Calculated properties

Mn5Si3-type Si3Y5, Cu atom occupying a Si lattice site, 1 in 12 by r2SCAN → unit-cell edge length a 8.445 Å, unit-cell parameter c 6.417 Å, average bond length at the dopant site (11 nearest neighbors) 3.208 Å, relative change in mean atomic volume 0.179 %
CuIn2PSe2 in I-4m2, (100) surface, 10.3 Å film by HSE12 → calculated direct band gap 0.792 eV